crystal, space group, method, result
LaAgMgCd₄, "P4/mmm, tetragonal", HSE12s, "C33 65.29 GPa; C44 16.10 GPa; VRH Poisson's ratio 0.339; longitudinal wave speed cL in a polycrystal 3.216 km/s; speed of sound (shear waves, polycrystal) 1.588 km/s; Debye temperature from elastic wave velocities 179.7 K"
Pb₄Bi₂O, "I4/mmm, tetragonal", vdW-DF-cx, C33 97.59 GPa; C44 2.11 GPa; VRH Poisson's ratio 0.395
Y₃CoAl₃Si₂, "P-62m, hexagonal", HSE06 hybrid DFT, "C33 194.9 GPa; C44 109.4 GPa; VRH Poisson's ratio 0.185; longitudinal wave speed cL in a polycrystal 6.768 km/s; speed of sound (shear waves, polycrystal) 4.208 km/s; Debye temperature from elastic wave velocities 520.6 K"
BaScSn, "P4/nmm, tetragonal", DFT (PBEsol), "C33 44.29 GPa; C44 12.68 GPa; free-carrier plasma energy averaged over all directions 2.396 eV; bare in-plane plasma frequency ωp,ab 2.274 eV; c-axis Drude plasma frequency 2.623 eV; directionally averaged resistivity–mean free path product 20.66 10⁻¹⁶ Ω m²"
PtSi, P4/nmm, r2SCAN meta-GGA, "C33 442.6 GPa; C44 98.48 GPa; VRH Poisson's ratio 0.306; longitudinal wave speed cL in a polycrystal 4.942 km/s; speed of sound (shear waves, polycrystal) 2.613 km/s; Debye temperature from elastic wave velocities 356.2 K"
TiNb₃S₅Se₃, "P3m1, trigonal", r2SCAN+rVV10, C33 47.33 GPa; C44 9.38 GPa; VRH Poisson's ratio 0.255
Lu₃LiAl₂, "P4/mmm, tetragonal", DFT (PBEsol), "C33 64.36 GPa; C44 57.76 GPa; VRH Poisson's ratio 0.225; longitudinal wave speed cL in a polycrystal 3.632 km/s; speed of sound (shear waves, polycrystal) 2.165 km/s; Debye temperature from elastic wave velocities 256.4 K"
ordered In₀.₂₅Ga₀.₇₅P₀.₅Sb₀.₅, "P3m1, trigonal", DFT (PBEsol), "C33 131.1 GPa; C44 27.88 GPa; VRH Poisson's ratio 0.270; empirical Vickers hardness estimate 4.963 GPa; longitudinal wave speed cL in a polycrystal 4.518 km/s; speed of sound (shear waves, polycrystal) 2.536 km/s"
MgSe, R3m, r2SCAN meta-GGA, "C33 81.36 GPa; C44 15.90 GPa; VRH Poisson's ratio 0.342; longitudinal wave speed cL in a polycrystal 4.758 km/s; speed of sound (shear waves, polycrystal) 2.334 km/s; Debye temperature from elastic wave velocities 262.8 K"
LaNiGe, "I4₁md, tetragonal", DFT (PBEsol), "C33 152.1 GPa; C44 27.51 GPa; free-carrier plasma energy averaged over all directions 2.652 eV; bare in-plane plasma frequency ωp,ab 2.879 eV; c-axis Drude plasma frequency 2.125 eV; directionally averaged resistivity–mean free path product 22.73 10⁻¹⁶ Ω m²"
PbAgBi, "P6₃mc, hexagonal", HISS, "C33 50.19 GPa; C44 22.86 GPa; VRH Poisson's ratio 0.350; longitudinal wave speed cL in a polycrystal 2.564 km/s; speed of sound (shear waves, polycrystal) 1.231 km/s; Debye temperature from elastic wave velocities 135.7 K"
LaSc2NO2, P-3m1, DFT (PBEsol), "C33 317.2 GPa; C44 130.4 GPa; VRH Poisson's ratio 0.210; longitudinal wave speed cL in a polycrystal 7.554 km/s; speed of sound (shear waves, polycrystal) 4.575 km/s; Debye temperature from elastic wave velocities 647.8 K"
RuIrNi₂Si₈, "P4/mmm, tetragonal", HSE06 hybrid DFT, "C33 234.9 GPa; C44 86.10 GPa; VRH Poisson's ratio 0.379; longitudinal wave speed cL in a polycrystal 6.170 km/s; speed of sound (shear waves, polycrystal) 2.720 km/s; Debye temperature from elastic wave velocities 380.1 K"
K2PdCl4, P4/mmm, r2SCAN meta-GGA, "C33 26.39 GPa; C44 8.23 GPa; VRH Poisson's ratio 0.252; longitudinal wave speed cL in a polycrystal 3.225 km/s; speed of sound (shear waves, polycrystal) 1.857 km/s; Debye temperature from elastic wave velocities 199.7 K"
In₂SnSTe₂, "P3m1, trigonal", HSE06 hybrid DFT, "C33 29.21 GPa; C44 15.05 GPa; VRH Poisson's ratio 0.314; longitudinal wave speed cL in a polycrystal 2.843 km/s; speed of sound (shear waves, polycrystal) 1.479 km/s; Debye temperature from elastic wave velocities 159.8 K"
ZrAu₅Sb, "P4/mmm, tetragonal", DFT (PBEsol), "C33 164.4 GPa; C44 39.28 GPa; VRH Poisson's ratio 0.399; longitudinal wave speed cL in a polycrystal 3.305 km/s; speed of sound (shear waves, polycrystal) 1.357 km/s; Debye temperature from elastic wave velocities 168.7 K"